HSE06 + SOC predicts that conduction electrons in Sb₂TeSe₂ (space group R3m, no. 160) has a maximum S²σ/τ at 300 K for abs(S) ≥ 100 μV/K of 1.8 ×10¹⁰ W/(m K² s) and a maximum S²σ/τ at 600 K for abs(S) ≥ 100 μV/K of 8.3 ×10¹⁰ W/(m K² s).
r2SCAN predicts that PrB₂O₄Cl (space group P1̄, no. 2) has a Fröhlich coupling constant α for electrons of 5.33, an electron polaron binding energy of 292 meV, a valence-band Fröhlich constant of 7.82 and an averaged LO-phonon energy E_LO of 50 meV.